DFT results

Formula; Space group; System; Theory; Remark; Result
FeNi4Al3; Cmmm; -; r²SCAN; "not the ground state; doubtful: the cell and its end members may not have kept one structure"; Fe5Al3–Ni5Al3 mixing energy (Cmmm endmembers as reference) -29.02 meV per atom
Ca2PdAu; P21/m; (010) surface, 6.7 Å film; HSE06; -; electron work function 3.15 eV
CsRbH2Br3Cl; C2; -; r²SCAN50; -; CsRbH2Cl4–CsRbH2Br4 mixing energy (I422 endmembers as reference) -8.282 meV per atom
Pd5V(010) slab; Cmmm; 5.7-Å-thick slab; PBEsol; -; "DOS near EF (about ±0.2 eV) 1.022 states/eV per atom; electron spin polarization in an energy window around EF 27.88 %; largest local spin magnetic moment μ_spin 0.464 μ_B"
FrCdP; P4/nmm; (101) surface, 8.0 Å film; r²SCAN; -; surface energy per unit area 0.41 J m-2
chalcopyrite AlCuSe2; I-42d; nickel substitutional on aluminum, site fraction 1/10; LDA; doubtful: the moment doesn't fit the electron count, so bands are partly filled on this k-mesh; "total magnetic moment per cell 2.638 μ_B; largest local spin magnetic moment μ_spin 1.160 μ_B"
Zr2Hf3Se10; C2/m; freestanding sheet, layer number N = 1; r²SCAN+D3(BJ); -; EA 5.05 eV
Nb6Mg3O11; P-3m1; molybdenum substitutional on magnesium (4-fold site), site fraction 1/6; r²SCAN; doubtful: the moment doesn't fit the electron count, so bands are partly filled on this k-mesh; "total magnetic moment per cell 2.505 μ_B; largest local spin magnetic moment μ_spin 1.270 μ_B"
Cu2Au7(10-10) slab; P-62m; 13.3-Å-thick slab; vdW-DF-cx; doubtful: it includes the strain energy of another functional's geometry; surface energy per unit area 1.58 J m-2
Mn2PAs; Pmn2_1; neutral vacancy on the arsenic sublattice, relative to the pure elements, supercell of 32 atoms; r²SCAN; doubtful: it includes the strain energy of another functional's geometry; formation energy E_f 1.59 eV
Mo2GaC; R3m; (11-20) surface, 4.5 Å film; PBEsol; -; DOS near EF (about ±0.2 eV) 0.721 states/eV per atom
Bi2SSe2; R3m; sheet, 1 layer; HSE06+D3; -; electron band mass 0.13 m0
In5As2Sb3(100) slab; C2/m; 11.9-Å-thick slab; HSE06; doubtful: it includes the strain energy of another functional's geometry; surface energy per unit area 0.40 J m-2
MnCaCsCl6; C2; -; GW (G0W0@r²SCAN); -; calculated energy separation between the highest filled and lowest empty states 3.310 eV
Al2GaInP4; I-42m; -; r²SCANh; -; "calculated largest spacing between adjacent energy levels near the Fermi level 2.427 eV; calculated energy separation between the highest filled and lowest empty states 2.427 eV"
Sc7AlN8; P2/m; neutral Sc vacancy (site 2 of 5), 32-atom cell, from the pure elements; PBEsol; doubtful; formation energy E_f 9.84 eV
TiZrTe4; P2/m; bismuth substitutional on zirconium, site fraction 1/4; r²SCAN+rVV10+SOC; -; DOS near EF (about ±0.4 eV) 0.302 states/eV per atom
NiY6Sb2; P-62m; tantalum substitutional on yttrium (11-fold site), site fraction 1/18; MACE-MPA-0 (machine-learned potential); -; ΔE_sub 2.22 eV
Mo2SiGe3(010) slab; Cm; 9.8-Å-thick slab; r²SCAN; -; "average nearest-neighbor distance 2.593 Å; film thickness (nucleus to nucleus) 8.362 Å; separation of the closest pair of atoms 2.496 Å"
RuV3(001) slab; Cmcm; 10.4-Å-thick slab; HSE03; -; calculated electronic band gap 0.00 eV
Heusler AlCo2Ta; -; bismuth substitutional on tantalum, site fraction 1/8; LDA; doubtful: it includes the strain energy of another functional's geometry; ΔE_sub 2.59 eV
TiHf2Se4Te2; C2/m; antimony substitutional on hafnium, site fraction 1/6; r²SCAN+D3(BJ); -; ΔE_sub 3.75 eV
Ga7As5Sb2; P1; neutral vacancy on the antimony sublattice (site 2 of 2), relative to the pure elements, supercell of 28 atoms; TM; doubtful: it includes the strain energy of another functional's geometry; formation energy E_f 2.70 eV
AgPd5Ca6(010) slab; Cmmm; 7.4-Å-thick slab; r²SCAN+SOC; -; calculated electronic band gap 0.00 eV